DFT results

When a Zn atom (bonded to 4 O; 3.59 Å from the defect) at an O vacancy (charge 0; the missing O was bonded to 3 In and 1 Ga; nearest metals In at 1.6 Å, In at 2.2 Å, In at 2.5 Å, Ga at 2.6 Å and Zn at 3.4 Å) in a-InGaZnO4 at a low density of 4.75 g/cm³ is calculated with HSE06 on r2SCAN geometries (remark: such values missed their lab check; a learned potential made the glass), the C_Q (e²qQ/h) of ⁶⁷Zn is 32.2 MHz.